Calculated properties

Calculations on a periodically ordered alloy containing 1 Fe_Al per 8 Al lattice sites in AlN in No. 186 (wurtzite structure, neutral Al7FeN8 cell of symmetry P3m1, in tension along [0001], other stresses relaxed) with r²SCAN yield a tensile Cauchy stress σ at a strain of 1% of 3.29 GPa, a tensile Cauchy stress σ at a strain of 2.5% of 8.38 GPa, a tensile Cauchy stress σ at a strain of 5% of 16.9 GPa, a tensile Cauchy stress σ at a strain of 7.5% of 25.1 GPa, a tensile Cauchy stress σ at a strain of 10% of 32.3 GPa and a tensile Cauchy stress σ at a strain of 12.5% of 37.9 GPa.
With HSE, we obtain for S on Si's site in 4H-SiC in P63mc (on the quasi-cubic site of Si, net spin 1 μB at charge +1 and 0 μB at charge 0) (remark: the same atoms are lower as another defect; such values missed their lab check) an emission FWHM at 0 K for electron capture in charge state +1 of 0.40 eV and a 0 K emission peak width (FWHM) for capture of a VBM hole by the 0 charge state of 0.42 eV.
With transition-state theory on HSE06-D3(BJ)//r2SCAN+rVV10, we obtain for the reaction Ru(EtCp)2 → C14H17Ru* + H* (by C-H scission, and then H2O leaves to the gas; Ru(EtCp)2 = bis(ethylcyclopentadienyl)ruthenium) at a full inhibitor layer of acetylacetone (enol) (bound by Hacac + OH* → C5H7O2* + H2O; 2.8 per nm²) on Co native oxide surface model: wurtzite CoO(0001), 5.7 OH/nm², all bridging (1.40 nm² cell, gas at 10 Pa) (remark: not checked against measurements; from a constrained structure, not a true saddle; other bonds change too; the highest top is that of the by-product's leaving; the true top may be higher; with estimated vibrations) a log10 of the net rate per site in s⁻¹ at 150 °C, ignoring competing reactions of -33.8, a log10 of the net rate per site in s⁻¹ at 250 °C, ignoring competing reactions of -27.6 and a log10 of the net rate per site in s⁻¹ at 350 °C, ignoring competing reactions of -23.3.
Calculations on a Ga-on-As antisite (GaAs) in ZB GaAs (charge -1, spin 1/2, about C3v symmetry, nucleus: Ga with 4 Ga at 2.38 to 2.55 Å, part of the defect and with the most spin) with r2SCAN on HSE06 geometries (remark: the isotropic part lacks core polarization; in a test radical the isotropic part was over 25% off the all-electron value) yield a Fermi contact term for ⁶⁹Ga of -90.6 MHz and an anisotropic part (A∥ − a_iso)/2 of the ⁶⁹Ga hyperfine interaction of 67.7 MHz.